Relaxed structures from a DFT study of interstitial O near the interface of amorphous HfO2 on amorphous In3GaZn2O8

They can include metastable forms and reference structures, such as a clean host or a free molecule. Learned potentials proposed many of the starting structures, and made any amorphous part.

A periodic cell (Ga10Hf40In30O161Zn20, charge +1, net moment 1 μB), relaxed in r2SCAN:
261
Lattice="11 0 0 0 11 0 0 0 26.6804" pbc="T T T"
O 4.355 5.714 0.342
In 1.728 9.239 0.287
O 5.091 10.968 0.505
Ga 0.833 4.061 0.747
O 3.471 8.234 0.738
O 10.508 5.372 0.909
In 9.616 1.812 0.952
Zn 5.079 1.838 1.076
O 0.402 7.761 1.129
O 6.999 5.26 1.424
Zn 6.9 7.353 1.441
O 7.438 9.642 1.496
O 8.849 7.311 1.575
In 9.626 9.364 1.803
O 0.571 2.593 1.908
O 0.713 10.181 1.929
In 1.865 0.934 2.031
O 1.936 5.016 2.002
In 4.866 9.474 1.964
In 3.66 6.471 2.121
Zn 7.234 0.385 2.321
In 8.88 5.239 2.333
O 3.568 2.138 2.402
Ga 0.736 6.434 2.41
O 9.25 0.385 2.482
O 6.41 2.235 2.524
Zn 5.923 4.087 2.472
O 9.134 3.176 2.754
O 5.386 7.576 2.776
O 3.138 10.383 2.951
Zn 3.025 3.761 3.312
O 2.121 7.303 3.307
O 4.593 4.987 3.485
O 5.794 10.666 3.552
O 10.513 5.88 3.667
In 1.569 9.213 3.749
Zn 4.278 0.85 3.801
O 10.284 9.06 3.898
Zn 7.759 2.408 3.963
In 10.984 3.39 3.966
O 0.707 1.268 4.232
O 7.891 5.603 4.225
In 9.972 0.106 4.516
In 5.775 6.553 4.671
In 9.251 7.349 4.678
O 1.858 3.86 4.831
O 8.025 0.659 4.934
O 7.292 8.062 4.893
In 6.652 9.912 5.334
O 3.522 1.362 5.445
O 9.791 3.64 5.637
O 7.057 3.069 5.662
O 3.864 6.875 5.73
Ga 8.085 4.631 5.839
O 1.886 9.184 5.811
In 1.558 1.306 6.197
In 2.621 5.228 6.22
O 6.319 5.467 6.358
O 4.755 9.697 6.353
O 10.72 0.075 6.511
O 9.91 7.968 6.541
Ga 3.406 8.425 6.596
Zn 5.497 3.566 6.842
Ga 4.257 0.417 6.854
In 7.638 1.41 6.943
Zn 0.328 9.2 6.964
O 7.485 10.339 7.205
O 5.576 1.551 7.399
O 8.822 5.352 7.411
O 1.011 5.549 7.444
O 3.819 4.176 7.498
In 10.553 4.004 7.661
O 2.724 0.363 7.843
O 0.855 2.316 7.919
Ga 9.145 7.096 7.922
O 9.077 2.311 8.076
Zn 6.468 6.037 8.159
O 2.981 8.085 8.403
In 10.338 0.586 8.556
O 7.554 7.579 8.742
O 6.372 4.041 8.774
O 0.535 9.754 8.859
Zn 1.422 6.694 8.964
In 7.047 9.682 9.101
O 10.413 7.024 9.267
Zn 5.422 1.299 9.398
Zn 2.121 2.046 9.362
In 4.379 4.449 9.534
In 2.648 9.931 9.456
O 4.939 10.376 9.603
O 7.287 1.116 9.704
O 9.09 10.022 9.72
In 8.019 3.297 9.75
O 10.007 4.24 9.788
O 5.356 6.403 9.771
O 4.008 2.446 9.882
O 2.704 5.635 10.165
Ga 10.529 8.786 10.251
O 10.432 1.229 10.508
O 2.305 0.517 10.723
In 3.75 7.375 10.661
O 1.357 7.936 10.707
Ga 9.766 5.908 10.752
In 6.979 7.068 11.112
O 1.653 3.002 11.169
O 7.981 5.256 11.195
O 6.638 9.116 11.165
In 8.556 0.519 11.261
O 9.155 7.657 11.307
In 10.599 3.054 11.617
O 3.518 9.176 11.608
Ga 5.138 10.152 11.576
Zn 0.752 0.38 11.814
O 8.466 2.65 11.754
In 3.575 1.942 11.918
In 2.097 4.832 12.039
O 10.821 9.681 12.03
O 4.103 4.067 12.098
O 10.912 5.256 12.099
O 5.472 0.933 12.222
O 5.16 6.833 12.457
In 1.365 8.348 12.77
Zn 8.019 4.168 12.889
O 10.838 1.512 13.143
In 9.116 8.754 13.098
O 8.142 10.691 13.109
Ga 4.951 5.18 13.254
O 2.202 6.462 13.429
O 2.665 0.977 13.548
O 5.221 9.919 13.664
O 10.673 7.549 13.848
O 7.56 7.621 13.847
O 1.316 3.891 13.926
O 6.459 4.379 13.905
Zn 5.708 8.07 13.922
Hf 6.371 0.513 14.19
O 9.505 4.083 14.171
Hf 0.092 5.611 14.222
Zn 3.398 10.346 14.32
Zn 9.806 0.658 14.647
Hf 1.246 2.022 14.625
O 2.253 8.769 14.68
O 4.211 5.319 14.98
O 5.245 2.035 15.099
O 0.481 10.858 15.295
O 8.065 0.759 15.367
Hf 3.034 6.973 15.4
O 9.483 5.667 15.513
Zn 7.885 6.788 15.515
O 4.809 8.021 15.662
O 10.595 2.276 15.779
Hf 5.755 4.021 15.836
O 1.277 6.026 15.949
O 2.498 2.383 16.195
O 5.896 10.847 16.15
Hf 9.385 3.714 16.331
O 3.171 10.733 16.265
O 7.475 3.047 16.48
O 6.617 5.677 16.527
Hf 1.381 9.76 16.631
Hf 4.307 1.283 16.816
O 7.52 8.142 16.956
Hf 5.685 9.073 17.165
Hf 7.741 0.995 17.327
O 10.868 8.414 17.327
O 4.541 3.515 17.375
O 2.535 7.859 17.355
O 0.124 4.225 17.565
O 9.56 6.463 17.595
O 9.387 10.744 17.677
Hf 2.037 3.364 17.865
Hf 0.69 6.543 17.869
O 8.847 5.232 17.99
O 9.202 2.26 18.2
O 5.897 1.361 18.269
Hf 9.033 8.748 18.273
Hf 6.871 6.242 18.438
O 1.278 10.75 18.428
O 5.26 7.5 18.477
O 7.159 10.096 18.535
O 4.414 9.988 18.563
O 3.327 1.913 18.665
O 2.188 5.175 18.798
O 0.861 2.215 19.072
Hf 10.478 0.582 19.189
O 6.052 4.797 19.344
Hf 3.54 8.208 19.406
Hf 5.195 3.013 19.454
Hf 10.177 3.714 19.468
O 8.218 7.312 19.599
O 10.721 5.821 19.666
O 1.431 7.687 19.728
O 10.034 9.481 19.921
Hf 2.493 0.676 20.071
Hf 5.903 10.729 20.066
O 6.79 2.405 20.495
O 8.655 4.498 20.573
O 4.49 1.072 20.717
O 9.826 1.958 20.669
Hf 1.542 5.753 20.741
O 3.6 6.635 20.713
O 2.664 9.703 20.73
O 5.06 9.079 20.927
O 0.607 0.189 20.974
O 4.244 3.725 21.134
O 0.505 3.944 21.101
Hf 9.255 6.331 21.156
Hf 0.643 9.081 21.21
O 7.308 10.664 21.443
O 2.275 1.9 21.718
O 0.081 6.976 21.927
Hf 7.517 3.462 21.958
Hf 0.285 2.087 22.112
O 8.045 7.6 22.169
Hf 4.406 5.502 22.252
O 6.418 5.185 22.369
Hf 4.133 2.151 22.649
O 2.267 5.623 22.608
Hf 3.89 9.124 22.61
Hf 8.168 9.521 22.717
O 1.945 8.563 22.826
O 10.197 9.418 22.787
O 8.855 5.288 23.016
O 4.175 0.028 23.111
O 6.195 2.357 23.218
O 8.918 2.568 23.243
O 4.806 7.362 23.29
O 4.05 4.045 23.636
O 0.604 0.64 23.737
O 0.442 3.216 23.827
Hf 7.257 6.56 23.82
Hf 1.345 6.88 23.868
O 7.233 8.626 24.311
O 8.609 10.899 24.281
Hf 9.735 4.182 24.534
O 3.206 1.829 24.557
Hf 7.516 1.689 24.657
Hf 10.5 10.227 24.713
O 6.125 0.183 24.911
O 10.926 5.886 24.905
O 3.748 9.187 24.864
O 5.75 5.773 25.006
O 2.799 6.307 25.093
Hf 4.121 0.112 25.261
Hf 1.177 1.87 25.285
O 0.578 8.485 25.256
O 8.034 3.498 25.447
O 8.423 6.222 25.463
Hf 3.858 4.298 25.61
Hf 4.493 7.37 25.61
Hf 7.262 9.893 26.108
O 10.844 0.537 26.215
O 10.587 3.1 26.196
O 9.277 9.124 26.225
O 5.289 3.114 26.346
O 2.163 3.495 26.284
Zn 6.748 4.64 26.307
Hf 10.025 7.093 26.363
O 2.391 0.295 26.519
O 7.919 0.962 26.634
O 6.03 8.277 26.608

A periodic cell (Ga10Hf40In30O161Zn20, charge +1, net moment 1 μB), relaxed in r2SCAN:
261
Lattice="11 0 0 0 11 0 0 0 26.6804" pbc="T T T"
O 4.351 5.74 0.34
In 1.726 9.252 0.285
O 5.072 0.012 0.529
O 3.479 8.259 0.732
Ga 0.836 4.086 0.753
O 10.505 5.391 0.917
In 9.626 1.837 0.963
Zn 5.057 1.88 1.097
O 0.406 7.782 1.139
O 7 5.298 1.428
Zn 6.902 7.385 1.431
O 7.415 9.656 1.484
O 8.851 7.34 1.584
In 9.608 9.389 1.802
O 0.573 2.617 1.918
O 0.692 10.213 1.913
In 1.865 0.958 2.013
O 1.938 5.052 1.995
In 4.859 9.506 1.971
In 3.653 6.504 2.12
Zn 7.212 0.422 2.277
In 8.877 5.264 2.342
O 3.558 2.164 2.422
Ga 0.729 6.454 2.421
O 9.224 0.407 2.483
O 6.416 2.275 2.517
Zn 5.922 4.123 2.467
O 9.131 3.199 2.764
O 5.384 7.608 2.763
O 3.123 10.409 2.938
Zn 3.02 3.799 3.311
O 2.112 7.338 3.309
O 4.592 5.02 3.477
O 5.782 10.711 3.543
O 10.5 5.914 3.675
In 1.53 9.248 3.712
Zn 4.247 0.865 3.822
O 10.254 9.087 3.893
Zn 7.742 2.436 3.972
In 10.978 3.398 3.981
O 0.679 1.282 4.245
O 7.875 5.63 4.235
In 9.935 0.129 4.511
In 5.759 6.589 4.665
In 9.228 7.377 4.674
O 1.842 3.932 4.806
O 7.274 8.101 4.891
O 7.999 0.699 4.954
In 6.634 9.953 5.324
O 3.483 1.36 5.467
O 9.77 3.661 5.636
O 7.029 3.106 5.674
O 3.828 6.919 5.678
O 1.843 9.304 5.764
Ga 8.064 4.66 5.851
In 1.526 1.206 6.207
In 2.589 5.282 6.211
O 4.736 9.719 6.335
O 6.295 5.518 6.364
O 10.662 0.057 6.506
Ga 3.348 8.475 6.524
O 9.886 7.956 6.553
Zn 5.468 3.604 6.847
Ga 4.236 0.424 6.875
In 7.606 1.449 6.964
Zn 0.31 9.186 6.97
O 7.445 10.373 7.212
O 5.539 1.586 7.4
O 8.799 5.334 7.439
O 3.795 4.236 7.492
O 0.993 5.559 7.465
In 10.558 4.002 7.646
O 2.714 0.331 7.886
O 0.836 2.284 7.91
Ga 9.128 7.071 7.933
O 9.062 2.345 8.084
Zn 6.358 6.078 8.169
O 2.839 8.105 8.266
In 10.305 0.596 8.535
O 6.315 4.101 8.789
O 7.522 7.57 8.756
O 0.478 9.778 8.857
Zn 1.45 6.748 8.962
In 6.989 9.672 9.081
Zn 2.147 1.947 9.304
O 10.383 7.042 9.287
Zn 5.375 1.317 9.396
In 4.303 4.478 9.534
In 2.617 9.814 9.497
O 4.945 10.385 9.597
O 7.243 1.247 9.685
In 7.99 3.383 9.743
O 9.024 10.038 9.716
O 10.019 4.278 9.777
O 5.284 6.444 9.83
O 3.969 2.464 9.88
O 2.652 5.674 10.214
Ga 10.491 8.814 10.251
O 10.406 1.208 10.495
O 2.307 0.475 10.721
O 1.302 8.017 10.694
Ga 9.789 5.941 10.785
In 7.018 7.096 11.013
In 3.779 7.211 11.087
In 8.482 0.565 11.191
O 1.648 2.987 11.185
O 8 5.277 11.181
O 6.633 9.132 11.184
O 9.155 7.694 11.359
In 10.594 3.064 11.499
O 3.504 9.161 11.589
Ga 5.111 10.141 11.565
Zn 0.745 0.407 11.801
O 8.493 2.695 11.768
In 3.521 1.935 11.92
O 4.048 4.082 12.087
In 2.029 4.828 12.071
O 10.811 9.722 12.068
O 5.379 0.906 12.243
O 10.868 5.249 12.169
O 5.409 6.764 12.55
In 1.367 8.369 12.759
Zn 8.045 4.221 12.9
O 10.848 1.586 13.11
In 9.16 8.857 13.136
O 8.083 10.806 13.056
Ga 5.009 5.087 13.247
O 2.609 6.612 13.17
O 2.549 1.009 13.587
O 5.154 9.849 13.658
O 6.407 4.082 13.832
O 10.725 7.518 13.839
O 1.268 4.011 13.97
Zn 5.87 8.065 13.986
O 7.734 7.772 14.093
Hf 6.264 0.451 14.221
Zn 9.416 1.065 14.293
Zn 3.337 10.373 14.348
O 9.214 4.576 14.408
Hf 10.961 5.636 14.364
Hf 1.168 2.166 14.64
O 2.233 8.763 14.687
O 4.303 5.275 14.976
O 10.379 10.324 14.979
O 5.161 1.952 15.123
Hf 3.157 6.965 15.286
O 7.947 0.598 15.396
O 0.542 10.797 15.406
O 10.391 2.355 15.613
Zn 8.266 6.737 15.571
O 4.9 7.95 15.681
Hf 5.795 3.92 15.808
O 1.485 5.965 15.821
O 2.4 2.348 16.233
O 9.991 5.96 16.244
O 5.752 10.724 16.15
O 3.031 10.742 16.298
O 7.466 2.878 16.448
Hf 9.27 3.864 16.43
O 6.912 5.5 16.387
Hf 4.318 1.19 16.866
Hf 1.53 9.527 16.906
O 7.666 7.965 17.058
Hf 5.822 8.931 17.202
Hf 7.807 0.964 17.346
O 2.574 7.829 17.32
O 4.568 3.414 17.352
O 10.84 8.258 17.433
O 0.164 4.101 17.557
Hf 0.616 6.337 17.661
O 9.504 10.713 17.673
Hf 2.073 3.303 17.927
O 9.263 2.112 18.246
O 8.671 4.688 18.198
O 5.947 1.286 18.303
Hf 9.057 8.833 18.35
Hf 7.106 6.037 18.357
O 5.353 7.403 18.466
O 4.498 9.907 18.529
O 7.235 10.055 18.511
O 1.332 10.608 18.558
O 3.371 1.846 18.695
O 2.179 5.189 18.707
O 0.912 2.122 19.113
Hf 10.497 0.578 19.263
O 6.003 4.796 19.301
Hf 10.071 3.692 19.441
Hf 5.25 2.998 19.46
O 10.701 5.872 19.513
O 8.376 7.211 19.501
Hf 3.69 8.147 19.47
O 1.557 7.741 19.797
O 10.031 9.505 20.01
Hf 5.918 10.71 20.043
Hf 2.521 0.677 20.148
O 6.851 2.431 20.498
O 4.54 1.04 20.749
O 9.833 1.955 20.708
O 8.721 4.511 20.719
Hf 1.555 5.788 20.656
O 3.671 6.524 20.662
O 2.751 9.73 20.802
O 5.099 9.032 20.927
O 0.644 0.199 21.038
O 0.507 3.991 21.036
O 4.315 3.689 21.154
Hf 9.31 6.354 21.161
Hf 0.725 9.084 21.222
O 7.347 10.652 21.385
O 2.31 1.942 21.746
O 0.12 6.983 21.886
Hf 7.514 3.476 21.996
Hf 0.318 2.153 22.112
O 8.043 7.614 22.102
Hf 4.42 5.49 22.26
O 6.434 5.196 22.389
O 2.273 5.641 22.549
Hf 3.916 9.149 22.641
Hf 4.169 2.154 22.679
Hf 8.223 9.527 22.677
O 10.238 9.394 22.812
O 1.977 8.566 22.855
O 4.21 0.046 23.139
O 8.879 5.366 23.081
O 6.212 2.358 23.251
O 8.929 2.609 23.273
O 4.816 7.37 23.285
O 4.046 4.045 23.645
O 0.613 0.678 23.742
O 0.458 3.261 23.829
Hf 7.275 6.586 23.816
Hf 1.361 6.864 23.848
O 7.285 8.649 24.272
O 8.63 10.921 24.257
O 3.227 1.842 24.584
Hf 9.739 4.208 24.554
Hf 7.542 1.699 24.685
Hf 10.52 10.248 24.71
O 6.144 0.192 24.934
O 10.943 5.907 24.921
O 3.764 9.203 24.872
O 5.765 5.788 25.003
O 2.816 6.298 25.061
Hf 4.136 0.127 25.29
Hf 1.184 1.891 25.291
O 0.593 8.5 25.257
O 8.051 3.51 25.483
O 8.418 6.259 25.495
Hf 3.866 4.307 25.618
Hf 4.498 7.377 25.609
Hf 7.289 9.891 26.089
O 10.849 0.565 26.217
O 10.604 3.122 26.204
O 9.294 9.151 26.226
O 2.175 3.508 26.302
Zn 6.766 4.675 26.31
O 5.303 3.141 26.361
Hf 10.037 7.114 26.368
O 2.388 0.309 26.523
O 7.939 0.964 26.645
O 6.053 8.287 26.562

A periodic cell (Ga10Hf40In30O161Zn20, net moment 2 μB), relaxed in r2SCAN:
261
Lattice="11 0 0 0 11 0 0 0 26.6804" pbc="T T T"
O 4.335 5.742 0.332
In 1.713 9.251 0.266
O 5.06 0.008 0.503
Ga 0.834 4.085 0.74
O 3.465 8.263 0.726
O 10.503 5.397 0.915
In 9.622 1.836 0.952
Zn 5.074 1.874 1.074
O 0.385 7.795 1.131
O 7.001 5.294 1.429
Zn 6.895 7.382 1.419
O 7.405 9.666 1.481
O 8.84 7.343 1.587
In 9.605 9.388 1.798
O 0.58 2.611 1.908
O 0.694 10.223 1.902
In 1.884 0.959 1.97
O 1.935 5.054 1.981
In 4.865 9.508 1.954
In 3.654 6.507 2.118
Zn 7.219 0.421 2.297
In 8.878 5.268 2.349
O 3.571 2.166 2.41
Ga 0.724 6.458 2.404
O 9.231 0.407 2.478
O 6.427 2.276 2.506
Zn 5.917 4.118 2.458
O 9.144 3.202 2.766
O 5.383 7.61 2.762
O 3.126 10.415 2.923
Zn 3.023 3.8 3.296
O 2.106 7.347 3.29
O 4.598 5.021 3.473
O 5.777 10.713 3.542
O 10.503 5.925 3.671
In 1.532 9.258 3.701
Zn 4.234 0.861 3.827
O 10.258 9.089 3.893
Zn 7.748 2.45 3.97
In 10.993 3.388 3.991
O 7.886 5.623 4.247
O 0.681 1.283 4.269
In 9.944 0.126 4.521
In 5.773 6.582 4.672
In 9.244 7.377 4.692
O 1.856 3.955 4.792
O 8.004 0.698 4.936
O 7.287 8.101 4.874
In 6.637 9.949 5.319
O 3.485 1.353 5.48
O 7.053 3.107 5.683
O 9.789 3.654 5.651
O 3.835 6.919 5.665
O 1.85 9.318 5.755
Ga 8.089 4.661 5.869
In 1.53 1.157 6.235
In 2.613 5.269 6.226
O 4.745 9.721 6.323
O 6.326 5.53 6.386
O 10.654 0.036 6.53
Ga 3.357 8.478 6.514
O 9.92 7.931 6.573
Ga 4.254 0.424 6.889
Zn 5.504 3.603 6.872
In 7.641 1.432 6.953
Zn 0.334 9.175 6.993
O 7.471 10.356 7.198
O 5.575 1.574 7.397
O 3.835 4.247 7.508
O 8.829 5.321 7.457
O 1.012 5.539 7.475
In 10.579 3.978 7.676
O 2.735 0.313 7.898
O 0.847 2.253 7.931
Ga 9.173 7.052 7.968
O 9.085 2.306 8.102
Zn 6.408 6.072 8.205
O 2.849 8.108 8.249
In 10.318 0.56 8.588
O 6.358 4.072 8.798
O 7.572 7.567 8.779
O 0.513 9.753 8.88
Zn 1.483 6.742 8.965
In 7.035 9.68 9.086
Zn 2.153 1.944 9.342
O 10.418 7.003 9.331
Zn 5.429 1.305 9.397
In 2.657 9.8 9.526
In 4.357 4.481 9.562
O 4.971 10.382 9.591
O 7.293 1.153 9.71
O 9.072 10.001 9.738
In 8.019 3.328 9.767
O 10.037 4.228 9.801
O 4.013 2.454 9.862
O 5.334 6.444 9.858
O 2.696 5.68 10.192
Ga 10.527 8.78 10.293
O 10.43 1.15 10.569
O 2.34 0.466 10.744
O 1.377 7.994 10.701
Ga 9.801 5.885 10.834
In 7.078 7.112 11.068
In 3.819 7.216 11.12
O 1.667 2.961 11.161
O 8.002 5.25 11.185
O 6.688 9.154 11.173
In 8.506 0.487 11.275
O 9.221 7.652 11.428
In 10.605 3 11.561
O 3.576 9.178 11.61
Ga 5.172 10.155 11.568
O 8.486 2.647 11.775
Zn 0.791 0.371 11.856
In 3.599 1.957 11.896
O 4.091 4.116 12.046
In 2.043 4.837 12.019
O 10.876 9.666 12.084
O 5.481 0.928 12.238
O 10.855 5.113 12.204
O 5.462 6.789 12.563
In 1.369 8.273 12.789
Zn 7.972 4.164 12.889
O 2.725 6.622 13.144
O 8.18 10.693 13.139
O 10.853 1.536 13.237
Ga 4.962 5.146 13.274
In 9.322 8.746 13.3
O 2.683 1.005 13.553
O 5.262 9.894 13.675
O 6.333 4.072 13.829
O 10.821 7.246 13.833
O 1.47 3.982 13.869
Zn 5.902 8.083 14.004
O 7.749 7.706 14.073
Hf 6.397 0.501 14.21
Zn 3.441 10.333 14.338
O 9.07 4.563 14.42
Zn 9.799 0.437 14.541
Hf 10.978 5.353 14.452
Hf 1.335 2.106 14.6
O 2.196 8.802 14.684
O 4.317 5.35 15.031
O 10.512 9.62 15.046
O 5.175 1.942 15.141
O 8.114 0.819 15.35
Hf 3.103 7.014 15.37
O 10.689 3.243 15.542
Zn 8.304 6.77 15.584
O 0.488 0.531 15.718
O 4.864 8.022 15.664
Hf 5.732 3.914 15.805
O 1.494 5.864 15.876
O 2.501 2.411 16.217
O 3.052 10.71 16.246
O 5.952 10.779 16.162
O 9.957 5.968 16.293
O 7.028 5.411 16.405
Hf 1.136 9.767 16.518
O 7.337 2.879 16.555
Hf 9.05 4.003 16.555
Hf 4.28 1.157 16.857
O 7.593 7.95 17.066
Hf 5.779 8.968 17.205
Hf 7.748 0.957 17.303
O 2.464 7.821 17.293
O 4.552 3.489 17.392
O 10.765 8.284 17.449
O 0.135 4.131 17.643
Hf 0.644 6.444 17.679
O 9.414 10.696 17.654
Hf 2.055 3.345 17.908
O 9.298 2.15 18.105
O 5.899 1.283 18.313
O 8.599 4.728 18.342
Hf 7.008 6.081 18.373
O 5.259 7.406 18.417
Hf 8.997 8.819 18.361
O 1.228 10.641 18.419
O 4.446 9.943 18.492
O 7.183 10.03 18.545
O 3.345 1.861 18.654
O 2.178 5.197 18.748
O 0.917 2.137 19.109
Hf 10.494 0.57 19.164
Hf 3.525 8.174 19.325
Hf 5.211 3.011 19.435
O 5.955 4.84 19.375
Hf 10.067 3.682 19.461
O 10.666 5.869 19.529
O 8.297 7.207 19.518
O 1.44 7.719 19.739
O 9.968 9.504 20.006
Hf 5.886 10.725 20.047
Hf 2.474 0.668 20.066
O 6.818 2.449 20.478
O 9.814 1.932 20.649
O 4.49 1.064 20.719
Hf 1.508 5.786 20.658
O 3.593 6.627 20.658
O 2.687 9.704 20.707
O 8.754 4.479 20.804
O 5.064 9.07 20.893
O 0.613 0.184 20.976
O 0.497 3.973 21.044
O 4.249 3.7 21.126
Hf 9.27 6.353 21.159
Hf 0.668 9.082 21.186
O 7.303 10.694 21.411
O 2.272 1.906 21.71
O 0.075 6.982 21.897
Hf 7.45 3.483 21.988
Hf 0.288 2.122 22.068
O 8.005 7.63 22.1
Hf 4.381 5.509 22.198
O 6.395 5.214 22.377
O 2.248 5.649 22.547
Hf 4.12 2.153 22.639
Hf 3.892 9.129 22.571
Hf 8.187 9.544 22.668
O 1.943 8.571 22.81
O 10.205 9.409 22.798
O 4.176 0.028 23.102
O 8.841 5.405 23.115
O 6.165 2.356 23.244
O 8.883 2.613 23.251
O 4.796 7.372 23.267
O 4.025 4.064 23.613
O 0.589 0.669 23.717
O 0.423 3.241 23.799
Hf 7.238 6.606 23.812
Hf 1.335 6.881 23.835
O 7.256 8.668 24.271
O 8.606 10.932 24.254
O 3.199 1.837 24.546
Hf 9.724 4.199 24.523
Hf 7.51 1.711 24.671
Hf 10.494 10.251 24.695
O 6.121 0.196 24.916
O 10.912 5.91 24.907
O 3.73 9.198 24.853
O 5.737 5.792 25
O 2.788 6.314 25.058
Hf 4.114 0.118 25.248
O 0.573 8.506 25.241
Hf 1.165 1.898 25.26
O 8.039 3.52 25.469
O 8.367 6.303 25.519
Hf 3.864 4.319 25.588
Hf 4.472 7.387 25.598
Hf 7.267 9.905 26.085
O 10.837 0.574 26.198
O 10.594 3.132 26.193
O 9.277 9.16 26.223
O 5.294 3.144 26.339
O 2.166 3.514 26.272
Zn 6.764 4.696 26.301
Hf 10.011 7.113 26.358
O 2.378 0.312 26.501
O 7.921 0.976 26.634
O 6.03 8.296 26.565
